Calculated properties

| Compound | Space group | Functional | Result | measured |
|---|---|---|---|---|
| rock-salt titanium(IV) carbide | - | DFT (r2SCAN) | density 4.91 g/cm³; energy above competing phases -47 meV/atom; cohesive energy 7.12 eV/atom; states at Fermi level 0.12 per eV per atom | density = 4.93 g/cm³ (fcc), cohesive energy = 328 kcal/mol |
| Sr3MgO4 | Amm2, No. 38 | DFT (r2SCAN) | density 4.51 g/cm³; energy above competing phases 183 meV/atom; cohesive energy 5.10 eV/atom | - |
| Ca3GeN3 | R-3, No. 148 | DFT (r2SCAN) | density 3.45 g/cm³; energy above competing phases -3 meV/atom; cohesive energy 4.49 eV/atom | - |
| Sr2Ca(PO4)2 | R-3m, No. 166 | DFT (r2SCAN) | density 4.18 g/cm³; energy above competing phases 14 meV/atom; cohesive energy 5.85 eV/atom | - |
| Li2CaI4 | C2/m | r2SCAN+rVV10 | density 3.75 g/cm³; energy above competing phases 23 meV/atom; cohesive energy 3.16 eV/atom | - |
| Ca2Cd3Sn6 | Cmcm, No. 63 | DFT (r2SCAN) | density 6.24 g/cm³; energy above competing phases 47 meV/atom; cohesive energy 2.71 eV/atom; states at Fermi level 0.22 per eV per atom | - |
| ZrNiGa | P-62c | DFT (r2SCAN) | density 7.82 g/cm³; energy above competing phases -45 meV/atom; cohesive energy 5.09 eV/atom; states at Fermi level 0.35 per eV per atom | - |
| Nb3Si2 | P4/mbm, No. 127 | DFT (r2SCAN) | density 7.01 g/cm³; energy above competing phases 16 meV/atom; cohesive energy 6.43 eV/atom; states at Fermi level 0.66 per eV per atom | - |
| Rb3Ir2H9 | P63/mmc | DFT (r2SCAN) | density 4.70 g/cm³; energy above competing phases -21 meV/atom; cohesive energy 3.07 eV/atom | - |
| Pd2Au5 | C2/c, No. 15 | DFT (r2SCAN) | density 16.93 g/cm³; energy above competing phases 20 meV/atom; cohesive energy 3.70 eV/atom; states at Fermi level 0.27 per eV per atom | - |
| Y4SbTe3 | I4/mmm | r2SCAN+rVV10 | density 6.14 g/cm³; energy above competing phases 12 meV/atom; cohesive energy 5.00 eV/atom; states at Fermi level 0.49 per eV per atom | - |
| TiGeO4 | Cmmm, No. 65 | DFT (r2SCAN) | density 5.13 g/cm³; energy above competing phases 14 meV/atom | - |
| gamma-Nb4N3 | - | DFT (r2SCAN) | density 8.25 g/cm³; energy above competing phases 80 meV/atom; cohesive energy 6.86 eV/atom; states at Fermi level 0.35 per eV per atom | NbN0.75 (alloy, tetragonal, I4/mmm): density = 8.32 g/cm³ (300 K, 42.9 at.% N) |
| Gd2NiO4 | I4/mmm | r2SCAN+U | density 8.44 g/cm³; energy above competing phases 144 meV/atom | - |
| Y5Ni2As | I4/mcm | DFT (r2SCAN) | density 5.74 g/cm³; energy above competing phases 59 meV/atom; cohesive energy 4.69 eV/atom; states at Fermi level 0.78 per eV per atom | - |
| HoPt5Si | P4/mmm | DFT (r2SCAN) | density 16.98 g/cm³; energy above competing phases -24 meV/atom; states at Fermi level 0.23 per eV per atom | - |
| Ag2CdGeS4 | Pmn21 | r2SCAN+rVV10 | density 4.85 g/cm³; energy above competing phases -9 meV/atom; cohesive energy 3.42 eV/atom | density = 4.8334 g/cm³ (orthorhombic, Pmn2_1, X-ray density) |
| (H3O)I | R3m, No. 160 | r2SCAN+rVV10 | density 3.03 g/cm³; energy above competing phases -17 meV/atom; cohesive energy 2.96 eV/atom | - |
| Pd6Tl2B | P4/mmm, No. 123 | DFT (r2SCAN) | density 12.36 g/cm³; energy above competing phases 54 meV/atom; cohesive energy 4.14 eV/atom; states at Fermi level 0.38 per eV per atom | - |
| Mn2Pd3 | Cmcm, No. 63 | DFT (r2SCAN) | density 9.63 g/cm³; energy above competing phases 16 meV/atom; cohesive energy 4.23 eV/atom; states at Fermi level 0.30 per eV per atom | - |
| Cs6InAs3 | P21/m, No. 11 | r2SCAN+rVV10 | density 4.84 g/cm³; energy above competing phases -53 meV/atom; cohesive energy 2.26 eV/atom | - |
| Li2Cd2O3 | R-3m, No. 166 | DFT (r2SCAN) | density 6.21 g/cm³; energy above competing phases 0 meV/atom; cohesive energy 3.54 eV/atom | - |
| CuFeO(PO4) | Pnma, No. 62 | r2SCAN+U | density 4.41 g/cm³; energy above competing phases -14 meV/atom | - |
| NdTh5 | P4/mmm, No. 123 | DFT (r2SCAN) | density 11.10 g/cm³; energy above competing phases 20 meV/atom; states at Fermi level 1.11 per eV per atom | - |
| Tl4SiS4 | Cc, No. 9 | DFT (r2SCAN) | density 6.34 g/cm³; energy above competing phases -27 meV/atom; cohesive energy 3.40 eV/atom | Tl4SiS4 (monoclinic): density = 6.59 g/cm³ (calculated from lattice parameters, X-ray) |
| TiRu3Be8 | P3m1, No. 156 | DFT (r2SCAN) | density 6.06 g/cm³; energy above competing phases 43 meV/atom; cohesive energy 4.96 eV/atom; states at Fermi level 0.39 per eV per atom | - |
| Mg3HgS4 | P-43m, No. 215 | DFT (r2SCAN) | density 3.57 g/cm³; energy above competing phases 32 meV/atom; cohesive energy 3.45 eV/atom | - |
| Ca3Al3N5 | P-1, No. 2 | DFT (r2SCAN) | density 3.10 g/cm³; energy above competing phases -6 meV/atom; cohesive energy 5.12 eV/atom | - |
| ThS | Fm-3m | DFT (r2SCAN) | density 9.36 g/cm³; energy above competing phases -126 meV/atom; cohesive energy 6.49 eV/atom; states at Fermi level 0.63 per eV per atom | density = 9.5 g/cm³, cohesive energy = 6.55 eV per atom (heat of atomization) |
| BaAl2O(BO3)2 | R32, No. 155 | DFT (r2SCAN) | density 3.02 g/cm³; energy above competing phases 18 meV/atom; cohesive energy 6.52 eV/atom | - |
| InZr2Te4 | P2/m, No. 10 | DFT (r2SCAN) | density 5.62 g/cm³; energy above competing phases 34 meV/atom; cohesive energy 4.14 eV/atom; states at Fermi level 0.40 per eV per atom | - |
| Os2Al3 | I4/mmm, No. 139 | DFT (r2SCAN) | density 11.21 g/cm³; energy above competing phases 12 meV/atom; cohesive energy 5.96 eV/atom; states at Fermi level 0.29 per eV per atom | - |